Calculated properties

Formula  Symmetry  System  Theory  Remark  Result
KTlBr<sub>4</sub>(010)  Pnna, No. 52  outermost layer half a plane of K, subsurface Br, from the bulk band edges  r2SCAN+rVV10  -  E<sub>vac</sub> − E<sub>CBM</sub> 4.26 eV
α-MoO<sub>3</sub>  -  oxygen-site fluorine (F<sub>O</sub>), Wyckoff 4c, x = 0.09, y = 0.25, z = 0.52  DD-RSH-CAM  further charges may be stable  0–0 transition energy for hole capture starting from charge state 0 2.88 eV; d<sub>FC</sub> (hole capture, initial charge state 0) 0.70 eV; mean phonon energy of the q → q + 1 hole-capture transition with q = 0 95 meV; lower-bound Huang-Rhys factor for capture of a hole by the defect with charge 0 7.4; classical hole capture barrier (q = 0) 1.69 eV; PL band maximum ħω_max for radiative capture of a VBM hole in charge state 0 2.18 eV
PaOI<sub>2</sub>  R3m, No. 160  -  r2SCAN+rVV10  -  E<sub>hull</sub> 0.0 meV/atom; energy of cohesion 5.37 eV atom⁻¹; crystal density 7.67 g/cm³; formation enthalpy with spin-orbit coupling -2.219 eV atom⁻¹
Ba<sub>4</sub>In<sub>6</sub>O<sub>13</sub>(130)  Iba2, No. 45  outermost layer O, subsurface InO, O and Ba, from the bulk band edges  DFT-HSE06  -  E<sub>vac</sub> − E<sub>CBM</sub> 3.59 eV
Zr<sub>9</sub>S<sub>2</sub>(101)  I4<sub>1</sub>/amd, No. 141  outermost layer ZrS (out of ZrS<sub>2</sub>), subsurface 2 Zr and, on the other side, outermost layer S (out of ZrS<sub>2</sub>), subsurface Zr, Zr, 3 Zr, Zr, 2 Zr, Zr<sub>2</sub>S<sub>2</sub>, Zr, 6 Zr, Zr, Zr<sub>2</sub>S<sub>2</sub>, 2 Zr, Zr, 3 Zr, Zr, Zr, ZrS<sub>2</sub> and 2 Zr  DFT-r2SCAN  -  γ<sub>avg</sub> 1.68 J m-2; mean tensile surface stress averaged over in-plane directions 1.9 N/m
GaAs  -  N migration by the interstitial mechanism, zinc-blende, charge 0, unpaired electrons: 1  RPA+ on r2SCAN's orbitals  The program warned of lost_moment  E<sub>mig</sub> for diffusion in three dimensions 1.21 eV
SrCu<sub>2</sub>GeS<sub>4</sub>  P3<sub>2</sub>21, No. 154  copper-site chromium (Cr<sub>Cu</sub>)  r2SCAN with HSE06 band edges  -  PL FWHM (300 K, electron capture, initial charge +1) 0.28 eV
Y<sub>5</sub>Sb<sub>3</sub>(10-10)  P6<sub>3</sub>/mcm, No. 193  outermost layer Sb, subsurface Y  r2SCAN+rVV10  -  WF 3.87 eV